* HfTi2Mo (Immm): AM05 density of states within about 0.2 eV of the Fermi level 1.161 states/eV per atom, mean Fermi velocity 2.900 10⁵ m/s
* Na3TeO3F3 (R3), at 6 GPa: DFT-PBEsol theoretical smallest direct gap 2.895 eV
* Mg2ScAl3O8 (Cm): hybrid DFT (HSE06) theoretical band gap 5.20 eV
* ordered In0.5Al0.5Sb (P-4m2), +1.6% (001) biaxial strain, out-of-plane dimension fixed: hybrid DFT (HSE06) mean distance to the nearest neighbour 2.765 Å, shortest distance from Al to its first shell of neighbours 2.721 Å, longest distance from Al to its first shell of neighbours 2.731 Å
* SrO2 (Cmcm): HSE06+BSE binding energy of the lowest direct exciton 2.716 eV
* Ti3MoSi2 (P-3m1), in the unit cell of Ti3MoAl2: DFT-PBEsol phonon-limited resistivity at 300 K 88.7 μΩ cm
* SrGdO4 (Cm): MACE-MPA-0 (machine-learned potential) (remark: without LO-TO splitting) highest zone-center phonon 906 cm⁻¹
* MgTiIrTl (F-43m): B3LYP theoretical band gap 1.46 eV
* Sc3InGaN5 (Imm2): PET-OMAD-S (machine-learned potential) shear modulus (Hill average) 109.4 GPa, Young's modulus (Hill average) 277.1 GPa, Poisson's ratio (Hill average) 0.267, longitudinal speed of sound in a polycrystal 7.689 km/s, transverse speed of sound in a polycrystal 4.338 km/s, elastic Debye temperature 643.5 K
* Ta2W2Mo (I4mm): HISS+SOC density of states within about 0.2 eV of the Fermi level 0.423 states/eV per atom
* Ca2Os2Ge2C (C2/m): DFT-PBEsol formation energy -0.41 eV per atom
* WNi2Cu (P4/mmm): MACE-MPA-0 (machine-learned potential) lowest optical phonon at the zone centre (negative if imaginary) 107.8 cm⁻¹